First-principles data

- RbSnInCl6 in P312: DFT-r2SCAN bulk elastic modulus 14 GPa
- Ta-Nb-Co-Cu compound TaNbCo₃Cu in R3m: DFT-r2SCAN (remark: without LO-TO splitting) highest optical phonon frequency at Γ 388 cm-1
- Rb₃ClBr₂ in P3̄m1, pressure: 0.5 GPa: DFT (LDA) average volume per atom 34.7 Å³ per atom
- calcium gallium bismuth oxide CaGa₂Bi₂O₇ in R32: DFT-PBEsol enthalpy of formation -1.77 eV/atom
- AgCuZnGeSe₄ in I4̄: PET-OMat-S (machine-learned potential) enthalpy of formation -0.33 eV/atom
- rubidium silver antimonide Rb₂AgSb in Cmcm: HLE17 (remark: doubtful) directionally averaged hole effective mass (harmonic mean) 3.142 m_0
- In₂Si₄O₁₁ in P1̄: evGW0@r2SCAN calculated direct band gap 5.295 eV
- CoCu5 in C2/m: DFT-r2SCAN near-Fermi-level density of states (DOS, window half-width ≈ 0.4 eV) 0.384 states/eV per atom, spin polarisation in the vicinity of the Fermi level -27.23 %, frequency of the highest optical mode at Γ in the computed cell 265.6 cm-1, maximum site-projected spin moment 1.893 Bohr magnetons